Calculated properties

Task: estimate the PBEsol on HSE06 geometries result for the F_O-Zn_Sn associate in rutile SnO2 [No. 136] (charge 0, spin 1/2, about Cs symmetry, nucleus: Sn with 6 O at 1.99 to 2.16 Å, 2.16 Å from the atom with the most spin) (remark: the isotropic part lacks core polarization).
Answer: isotropic ¹¹⁹Sn hyperfine coupling a 162 MHz and axial ¹¹⁹Sn hyperfine coupling b (A∥ = a + 2b) 4.41 MHz